r2SCAN meta-GGA predicts that SrMg2PAs [P3m1] has an atomic volume of 24 Å^3/atom.

DFT (PBEsol) predicts that YCuSe2 [P2/m] has an atomic volume of 22 Å^3/atom.